PET-OMAD-S (machine-learned potential) gives a V(Nb)[0] center (site 2 of 2) in hexagonal ordered Ta₀.₄Nb₀.₆N [P6̄m2] (40 atoms per supercell, pure elements as reference) a defect formation enthalpy ΔHf of 2.90 eV.
PBE+D3(BJ) gives a V(Te)[0] center (site 3 of 5) in monoclinic ordered Mg₀.₄Cd₀.₆Te [Cm] (30 atoms per supercell, pure elements as reference) (remark: doubtful: it includes the strain energy of another functional's geometry) a defect formation enthalpy ΔHf of 3.67 eV.
MACE-MPA-0 (machine-learned potential) gives a Mgᵢ[0] center in trigonal magnesium cadmium zinc oxide Mg₂CdZn₃O₆ [P3m1] (36 atoms per supercell, pure elements as reference) a defect formation enthalpy ΔHf of -0.40 eV.
PBE+D3(BJ) predicts that a Cuᵢ[0] center in trigonal ordered WS₀.₂₅Se₁.₇₅ [P3m1] (36 atoms per supercell, pure elements as reference) (remark: doubtful) has a defect formation enthalpy ΔHf of 1.59 eV.
DFT-PBEsol gives an Oᵢ[0] center in rhombohedral ordered Ga₀.₅Al₁.₅O₃ [R3] (40 atoms per supercell, pure elements as reference) a defect formation enthalpy ΔHf of 3.25 eV.
DFT (r2SCAN) gives a V(Sn)[0] center in tetragonal ordered Si₀.₇₅Sn₀.₂₅ [P4̄m2] (+1.6% biaxial (001) strain, 32-atom supercell, Si-rich conditions) a defect formation enthalpy ΔHf of 4.13 eV.
DFT-PBEsol predicts that a Hᵢ[0] center in rhombohedral Y₂TeO₆ [R3̄] (36 atoms per supercell, pure elements as reference) has a defect formation enthalpy ΔHf of 0.53 eV.
DFT-PBEsol predicts that a neutral Ba vacancy in BaRh2 [Fd-3m] (24-atom cell, Ba-rich) (remark: doubtful) has a defect formation enthalpy ΔHf of 2.90 eV.
revTPSS predicts that a neutral O vacancy (next to 3 Ga and 1 Zn) in Zn2InGa3O8 [R-3m] (28-atom cell, from the pure elements) (remark: doubtful: it includes the strain energy of another functional's geometry) has a defect formation enthalpy ΔHf of 4.96 eV.
PET-OMat-S (machine-learned potential) predicts that a V(Al)[0] center (site 6 of 6) in orthorhombic Ta-Nb-Mo-Al compound TaNb₂MoAl₁₂ [Pmmm] (32 atoms per supercell, pure elements as reference) has a defect formation enthalpy ΔHf of 1.95 eV.
WC predicts that a neutral Si vacancy in SnSiO4 [C2221] (24-atom cell, from the pure elements) (remark: doubtful: it includes the strain energy of another functional's geometry) has a defect formation enthalpy ΔHf of 13.18 eV.
PET-OMAD-S (machine-learned potential) gives a Ge(Ti)[0] center in monoclinic TiGeSi [C2/c] (36 atoms per supercell, pure elements as reference) a defect formation enthalpy ΔHf of 3.93 eV.
DFT (LDA) gives a Cᵢ[0] center in FeB-type titanium monosilicide [Pnma] (32-atom supercell, Ti-rich conditions) (remark: doubtful: it includes the strain energy of another functional's geometry) a defect formation enthalpy ΔHf of 1.48 eV.
DFT-PBE predicts that a Hᵢ[0] center in trigonal Pt-Al compound Pt₂Al₃ [P3̄m1] (30-atom supercell, Al-rich conditions) has a defect formation enthalpy ΔHf of 0.72 eV.
WC predicts that a V(O)[0] center (site 6 of 6) in triclinic SnSiGeO₆ [P1] (27 atoms per supercell, pure elements as reference) (remark: doubtful: it includes the strain energy of another functional's geometry) has a defect formation enthalpy ΔHf of 3.40 eV.
DFT (r2SCAN) predicts that a V(Sn)[0] center in trigonal ordered Ge₀.₅SiSn₀.₅C [P3m1] (24 atoms per supercell, pure elements as reference) has a defect formation enthalpy ΔHf of 4.28 eV.
DFT-PBE gives a V(Cl)[0] center (next to 8 Cl, 2 Lu and 1 Y) in hexagonal yttrium lutetium chloride YLuCl₆ [P6̄] (24 atoms per supercell, pure elements as reference) (remark: doubtful: it includes the strain energy of another functional's geometry) a defect formation enthalpy ΔHf of 4.29 eV.
PET-OMat-S (machine-learned potential) gives a neutral Se-on-Pb antisite (next to 3 S and 3 Se) in Pb3SSeTe [P3m1] (24-atom cell, from the pure elements) a defect formation enthalpy ΔHf of 2.16 eV.
DFT-PBEsol gives a neutral Se vacancy (6-fold site) in Bi2Se [P-3m1] (36-atom cell, Se-rich) a defect formation enthalpy ΔHf of 1.05 eV.
DFT-PBE predicts that a V(Ge)[0] center (site 11 of 11) in triclinic Ge₁₁Si [P1] (24-atom supercell, Si-rich conditions) (remark: doubtful) has a defect formation enthalpy ΔHf of 2.18 eV.
rev-vdW-DF2 predicts that a Wᵢ[0] center in trigonal ordered W₀.₂₅Mo₀.₇₅S₀.₇₅Se₁.₂₅ [P3m1] (36 atoms per supercell, pure elements as reference) (remark: doubtful: it includes the strain energy of another functional's geometry) has a defect formation enthalpy ΔHf of 4.67 eV.
PBE+D3(BJ) gives a Hᵢ[0] center in monoclinic Si₃CO₈ [C2] (24 atoms per supercell, pure elements as reference) (remark: doubtful: it includes the strain energy of another functional's geometry) a defect formation enthalpy ΔHf of 1.42 eV.
rSCAN predicts that a neutral Al vacancy (next to 4 P) in Al2GaP2As [P3m1] (24-atom cell, from the pure elements) (remark: doubtful: it includes the strain energy of another functional's geometry) has a defect formation enthalpy ΔHf of 5.17 eV.
DFT-PBE gives a V(Hf)[0] center in trigonal hafnium niobium aluminum carbide HfNbAlC [P3̄m1] (32 atoms per supercell, pure elements as reference) a defect formation enthalpy ΔHf of 5.66 eV.
PBEsol+D3 gives a V(P)[0] center in α-Sr₃P₂O₈ [R3̄m] (52 atoms per supercell, pure elements as reference) (remark: doubtful: it includes the strain energy of another functional's geometry) a defect formation enthalpy ΔHf of 12.54 eV.
DFT-PBEsol predicts that an As(Al)[0] center in rock-salt aluminum arsenide (54-atom supercell, Al-rich conditions) has a defect formation enthalpy ΔHf of 1.34 eV.
DFT (r2SCAN) gives a V(Ga)[0] center (site 4 of 5) in trigonal ordered Ga₀.₆₂₅Al₀.₃₇₅As [P3m1] (48 atoms per supercell, pure elements as reference) a defect formation enthalpy ΔHf of 3.79 eV.
AM05 predicts that a V(Cu)[0] center (next to 4 Al and 8 Cu) in orthorhombic Cu-Al compound Cu₃Al [Pmmm] (32-atom supercell, Al-rich conditions) (remark: doubtful: it includes the strain energy of another functional's geometry) has a defect formation enthalpy ΔHf of 1.12 eV.
DFT (LDA) gives a V(B)[0] center in orthorhombic BN (boron nitride) [Cmc2₁] (+1% biaxial (112̄0) strain, 32-atom supercell, N-rich conditions) (remark: doubtful: it includes the strain energy of another functional's geometry) a defect formation enthalpy ΔHf of 5.36 eV.
DFT-PBEsol gives a Fe(Mn)[0] center in tetragonal Mn-Fe compound MnFe₃ [P4/mmm] (32-atom supercell, Fe-rich conditions) a defect formation enthalpy ΔHf of 0.07 eV.
DFT (r2SCAN) gives a V(Ag)[0] center in silver subfluoride (Ag₂F) (27-atom supercell, F-rich conditions) a defect formation enthalpy ΔHf of -0.57 eV.
optB88-vdW gives a Fe(Sb)[0] center in cubic FeSb₃ (iron triantimonide) [Im3̄] (32-atom supercell, Fe-rich conditions) (remark: doubtful: it includes the strain energy of another functional's geometry) a defect formation enthalpy ΔHf of 2.30 eV.